Compound, Space group, Method, Largest atomic magnetic moment [Bohr magnetons], Magnetisation μ0M [T], Magnitude of the spin polarization at the Fermi level [%], Energy gain of the FM state over the most stable alternative spin configuration [meV per magnetic atom]
Nb-Fe-Be compound Nb4FeBe, "P4/mcc, tetragonal", DFT-r2SCAN, 2.09, 0.00, 0.0, -28.3